Simulation summary

CoPtGe (No. 156), neutral Ge on the Pt site (14-fold site), 36-atom supercell by GGA-PBEsol (remark: doubtful: the cells may be in different spin or electronic states, so their differences needn't come from the stated change) => spin polarization near the Fermi level -0.94 %, total spin moment m$_s$ of the cell 0.924 Bohr magnetons, maximum site-projected spin moment 0.557 Bohr magnetons
NaSO$_2$Br (No. 11) by OFR2 => electron band mass 0.76 m_0
hexagonal DyY3Ni2Ge6 (P6/mmm) by MACE-MPA-0 (machine-learned potential) => formation enthalpy -0.76 eV per atom
strontium orthostannate (No. 138), Rh-for-Sr substitution, substitution level 1/8 by vdW-DF2 => total spin moment m$_s$ of the cell 1 Bohr magnetons, maximum site-projected spin moment 0.738 Bohr magnetons
SrMgAg2Zn2 (P-3m1), (10-10) surface, 11.7 Å film by BEEF-vdW (remark: doubtful) => N(E) within ~0.2 eV of E$_F$ 0.444 states/eV per atom
SnAuSb (No. 216), Bi-for-Sb substitution, substitution level 1/8 by HSE => N(E) within ~0.4 eV of E$_F$ 0.317 states/eV per atom
GaIn$_3$As$_4$ (No. 38), Ge-for-In substitution (site 2 of 4), substitution level 1/12 by HSE => theoretical electronic gap between occupied and empty levels 0.000 eV
AgZrHf (No. 129), Pb-for-Ag substitution, substitution level 1/8 by r²SCAN => substitution energy E$_{sub}$ -0.14 eV